TaFeAl$_{10}$ (P312) by PET-OMat-S (machine-learned potential) → wavenumber of the lowest-lying optical phonon at the Brillouin zone centre (negative if imaginary) 122.8 1/cm
TiNbAlC (P$\bar{6}$m2), uniaxial [0001] strain of +1% by PET-MAD-S 1.6 (machine-learned potential) → wavenumber of the lowest-lying optical phonon at the Brillouin zone centre (negative if imaginary) 91.26 1/cm
Y$_{3}$C$_{2}$Br (P$\bar{3}$m1) by DFT-LDA (remark: doubtful) → wavenumber of the lowest-lying optical phonon at the Brillouin zone centre (negative if imaginary) -195.6 1/cm
t-ZrO$_{2}$, uniaxial [110] strain of +3%, laterally clamped by GGA-PBEsol → wavenumber of the lowest-lying optical phonon at the Brillouin zone centre (negative if imaginary) 62.61 1/cm, mean high-frequency relative permittivity 5.610, n$_{∞}$ (orientational average) 2.369; vs expt.: ZrO2 (tetragonal, P42/nmc): refractive index = 2.05 (film, visible region, approximate); unstrained ZrO2 (tetragonal, P42/nmc): electronic permittivity = 4.9 (orientation average)
ordered AlP$_{0.6}$As$_{0.4}$ (R3m), uniaxial [0001] strain of +1% by MACE-MPA-0 (machine-learned potential) → wavenumber of the lowest-lying optical phonon at the Brillouin zone centre (negative if imaginary) 63.32 1/cm
Sr2ZrPbO6 (Fm-3m) by r²SCAN → wavenumber of the lowest-lying optical phonon at the Brillouin zone centre (negative if imaginary) -186.8 1/cm
FePt$_{2}$Mn (Pmmm) by PET-OMat-S (machine-learned potential) (remark: not the ground state) → wavenumber of the lowest-lying optical phonon at the Brillouin zone centre (negative if imaginary) 94.84 1/cm
In$_{4}$AlP$_{3}$Sb$_{2}$ (R3m) by PET-MAD-S 1.6 (machine-learned potential) → wavenumber of the lowest-lying optical phonon at the Brillouin zone centre (negative if imaginary) 29.94 1/cm
Mn2PdAu (Fm-3m) by PET-OMat-S (machine-learned potential) (remark: not the ground state) → wavenumber of the lowest-lying optical phonon at the Brillouin zone centre (negative if imaginary) 81.40 1/cm
InBP2 (P3m1) by GGA-PBEsol → wavenumber of the lowest-lying optical phonon at the Brillouin zone centre (negative if imaginary) 69.26 1/cm
ordered Hf$_{0.5}$Ti$_{0.5}$S$_{2}$ (P$\bar{3}$m1) by PBE+D3(BJ) → wavenumber of the lowest-lying optical phonon at the Brillouin zone centre (negative if imaginary) 33.51 1/cm
ZrSnS$_{4}$ (P2/m), at a pressure of 2 GPa by PET-MAD-S 1.6+D3(BJ) (machine-learned potential) → wavenumber of the lowest-lying optical phonon at the Brillouin zone centre (negative if imaginary) 63.25 1/cm
KNbO$_{2}$S (P4mm), +4.5% (001) biaxial strain by GGA-PBE → wavenumber of the lowest-lying optical phonon at the Brillouin zone centre (negative if imaginary) -240.2 1/cm, mean high-frequency relative permittivity 5.158, n$_{∞}$ (orientational average) 2.271
SnSi$_{5}$C$_{6}$ (P3m1) by PET-OMAD-S+D3(BJ) (machine-learned potential) → wavenumber of the lowest-lying optical phonon at the Brillouin zone centre (negative if imaginary) 85.22 1/cm
wurtzite HgSe by PBE+D3(BJ) → wavenumber of the lowest-lying optical phonon at the Brillouin zone centre (negative if imaginary) 17.21 1/cm
antiperovskite ZnCNi$_{3}$, constrained to the MgCNi$_{3}$ lattice by GGA-PBEsol → wavenumber of the lowest-lying optical phonon at the Brillouin zone centre (negative if imaginary) 140.3 1/cm
AlB2-type ScB$_{2}$, uniaxial [1$\bar{1}$00] strain of -1% by GGA-PBEsol → wavenumber of the lowest-lying optical phonon at the Brillouin zone centre (negative if imaginary) 429.2 1/cm
Ga-Al-Bi compound Ga5AlBi6 (Cm, #8) by PET-OMat-S (machine-learned potential) → wavenumber of the lowest-lying optical phonon at the Brillouin zone centre (negative if imaginary) 26.98 1/cm
Zn$_{6}$Cu$_{2}$CO (P4/mmm) by MACE-MPA-0 (machine-learned potential) → wavenumber of the lowest-lying optical phonon at the Brillouin zone centre (negative if imaginary) -166.9 1/cm
ordered Sn$_{0.5}$Si$_{0.5}$O$_{2}$ (F$\bar{4}$3m) by rigid-ion Morse (force field) → wavenumber of the lowest-lying optical phonon at the Brillouin zone centre (negative if imaginary) 76.62 1/cm
GaTe, free-standing 2D crystal by DFT-LDA → wavenumber of the lowest-lying optical phonon at the Brillouin zone centre (negative if imaginary) 46.27 1/cm
RbBF$_{4}$ (P4/mbm) by GGA-PBE → wavenumber of the lowest-lying optical phonon at the Brillouin zone centre (negative if imaginary) -800.0 1/cm, mean high-frequency relative permittivity 2.317, n$_{∞}$ (orientational average) 1.522, n$_{e}$ − n$_{o}$ -0.059; vs expt.: RbBF4 (Pnma): refractive index = 1.333 (at 589 nm)
cubic perovskite KNbO$_{3}$, constrained to the AgNbO$_{3}$ lattice by revPBE → wavenumber of the lowest-lying optical phonon at the Brillouin zone centre (negative if imaginary) -228.2 1/cm
wurtzite HgTe, under biaxial strain of +2.4% in the (11$\bar{2}$0) plane, other dimensions fixed by Stillinger-Weber (force field) → wavenumber of the lowest-lying optical phonon at the Brillouin zone centre (negative if imaginary) 37.79 1/cm